Simulation summary

Q: What does PBEsol give for the (100) surface of AlFe₂B₂ MAB phase (7.2 Å thick film)?
A: The surface energy γ is 3.30 J/m2.

Q: What does PBEsol give for the (001) surface of rock-salt CsCl in Fm-3m (10.3 Å film)?
A: The surface energy γ is 0.10 J/m2.

Task: estimate the EAM (force field) result for the (101) surface of tetragonal AuAg in P4/mmm (11.7 Å thick film).
Answer: surface energy γ 0.95 J/m2

Task: estimate the MACE-MPA-0 (machine-learned potential) result for the (111) surface of fluorite-type cobalt disilicide in Fm3̄m (18.4 Å thick film).
Answer: surface energy γ 1.51 J/m2

Q: What does PBE+D3 give for the (110) surface of sinoite (disilicon dinitride oxide) (9.4 Å thick film) (remark: doubtful: it includes the strain energy of another functional's geometry)?
A: The surface energy γ is 1.98 J/m2.

Q: What does PBE give for the (010) surface of orthorhombic GeSc₂Se₂Te₂ in Imm2 (8.7 Å thick film)?
A: The surface energy γ is 0.24 J/m2.

Task: estimate the PBEsol result for the (101̄0) surface of trigonal Sn₄Cu₃Au in P3̄m1 (10.8 Å thick film).
Answer: surface energy γ 0.89 J/m2

Q: What does optB88-vdW give for the (112̄0) surface of rhombohedral ZrSiC₂ in R3m (9.9 Å thick film) (remark: doubtful: it includes the strain energy of another functional's geometry)?
A: The surface energy γ is 1.48 J/m2.

Task: estimate the PBE result for the (110) surface of Au in Im-3m (4.7 Å film).
Answer: surface energy γ 0.77 J/m2
Experimentally, Au (fcc, Fm-3m) has a mean surface energy of 1.4 J/m².

Task: estimate the PET-OMat-S (machine-learned potential) result for the (010) surface of orthorhombic platinum digermanide (PtGe₂) in Pnnm (6.2 Å thick film).
Answer: surface energy γ 0.88 J/m2

Q: What does PBE give for the (111) surface of fluorite-type PtAl2 in Fm-3m (17.0 Å film) (remark: doubtful: it includes the strain energy of another functional's geometry)?
A: The surface energy γ is 1.22 J/m2.

Task: estimate the optB88-vdW result for the (001) surface of NaCl-type potassium hydride (16.8 Å thick film).
Answer: surface energy γ 0.25 J/m2

Q: What does PBEsol give for the (112̄0) surface of trigonal AlGa₂Sb₃ in P3m1 (6.6 Å thick film) (remark: doubtful: it includes the strain energy of another functional's geometry)?
A: The surface energy γ is 0.63 J/m2.

Q: What does SevenNet-l3i5 (machine-learned potential) give for the (001) surface of monoclinic yttrium orthoniobate (YNbO₄) in P2/c (7.9 Å thick film)?
A: The surface energy γ is 0.78 J/m2.

Q: What does PBEsol give for the (100) surface of TaAs in I41md (8.7 Å film) (remark: doubtful: it includes the strain energy of another functional's geometry)?
A: The surface energy γ is 2.57 J/m2.

Task: estimate the PBEsol result for the (010) surface of TiTaGe2 in Amm2 (9.0 Å film).
Answer: surface energy γ 1.84 J/m2